Q: What does rev-vdW-DF2 give for BaCd3Te4 (space group P4/mmm, No. 123)?
A: The lowest q = 0 optical phonon frequency ν_opt (minus sign if imaginary) is -52.15 cm-1.